First-principles data

Cr-Pb compound CrPb$_{2}$ in I4/mmm, tetragonal; DFT (PBEsol) (remark: not the ground state); magnetic moment per atom: 1.24 μB/atom
magnesium aluminum telluride (MgAl$_{2}$Te$_{4}$) in I$\bar{4}$, tetragonal; r2SCAN meta-GGA (remark: doubtful); electron effective mass: 0.60 m0
lonsdaleite elemental silicon, -1% isotropic strain within the (11$\bar{2}$0) plane; SCC-DFTB (tight binding); E$_{strained}$ − E$_{unstrained}$: 2.729 meV atom⁻¹; mean in-plane normal stress in the tension-positive convention: -2.168 GPa
two-layer pseudowollastonite (monocalcium silicate), (001) biaxial strain, ε$_{∥}$ = +2%, ε$_{⊥}$ = 0; rigid-ion Morse (force field); E$_{strained}$ − E$_{unstrained}$: 4.983 meV atom⁻¹; mean in-plane normal stress in the tension-positive convention: 2.773 GPa
yttrium silver lead sulfide (YAgPb$_{2}$S$_{4}$) in P2/m, monoclinic; HSE06 hybrid DFT (remark: doubtful); m$_{h}$* (harmonic average over directions): 0.440 m0
MoRu in P21/m; DFT-LDA (remark: doubtful); average v$_{F}$: 4.260 10⁵ m/s
LaSc4 in I4/mmm, +1.2% uniaxial strain along [001]; DFT (PBEsol); average volume per atom: 25.7 Å^3/atom
Ca-Ag-Ga compound CaAg$_{3}$Ga$_{2}$ in Cmmm, orthorhombic, +1% isotropic strain within the (001) plane; DFT (PBEsol); DOS within ~0.2 eV of E$_{F}$: 0.354 states/eV per atom; E$_{strained}$ − E$_{unstrained}$: 1.554 meV atom⁻¹; mean in-plane normal stress in the tension-positive convention: 1.280 GPa
Ti$_{4}$PN$_{2}$S in P$\bar{6}$m2, hexagonal; optB88-vdW; calculated energy band gap: 0.00 eV
GeSi7 in Pmm2; HSE06 hybrid DFT; calculated energy band gap: 1.11 eV
AlB3N4 in Cm; r2SCAN+rVV10; average volume per atom: 8.4 Å^3/atom
Au-Mg-In compound Au$_{4}$Mg$_{3}$In$_{5}$ in P$\bar{4}$3m, cubic; r2SCAN meta-GGA; ΔE$_{f}$: -0.43 eV/atom